DFT results

[DD-r2SCANH] β-gallium nitride: calculated largest energy gap near the Fermi level = 3.495 eV, calculated ε(lowest unoccupied) − ε(highest occupied) = 3.495 eV [experimental value: band gap = 3.27 eV (sphalerite)]
[OFR2] Al3InAsSb3 (Cm) (remark: doubtful): me* = 0.16 m_0
[DFT-HSE06] CaNbPd6 (P4/mmm), neutral Pd vacancy (next to 4 Nb and 8 Pd), 32-atom cell (remark: doubtful): near-Fermi-level density of states (DOS, window half-width ≈ 0.4 eV) = 0.222 states/eV per atom
[DFT-PBEsol] La3Se2S (P-3m1, no. 164), O substitutional on S, site fraction 1/4: near-Fermi-level density of states (DOS, window half-width ≈ 0.4 eV) = 0.568 states/eV per atom
[DFT-HSE06] K2Ag2GeSe4 (Fddd), (010) surface, 13.7 Å film: electron affinity χ = 3.5 eV
[PBEsol+DMFT] (100) MnPd4Cu4 surface (I4/mmm, no. 139), 7.9 Å thick layer: calculated energy band gap = 0.0 eV
[DFT-HSE06] Fr2PdH6 (Fm-3m, no. 225): cell parameter a = 9.204 Å, density = 4.758 g cm⁻³, mean NN distance = 2.003 Å, shortest interatomic distance = 1.626 Å
[r2SCAN+SOC] Sr18Al17SnSi36 (R3m, no. 160): near-Fermi-level density of states (DOS, window half-width ≈ 0.4 eV) = 0.172 states/eV per atom